First-principles data

HISS predicts that the (010) surface plane of Cs₂LiSb (cesium lithium antimonide) (Cmcm, orthorhombic) (8.7 Å film) has an IP of 1.67 eV. r2SCAN gives Ge substituting for P in a sheet of CaPS3 (1 in 6) (remark: doubtful: the cell's symmetry or starting geometry may have kept it from a lower structure) an IP of 7.09 eV.